- monoclinic Bi2Au2K3Cs (space group Pm, monoclinic): AM05 mixing energy relative to Cs2AuBi and K2AuBi in the Cmcm structure 8.976 meV per atom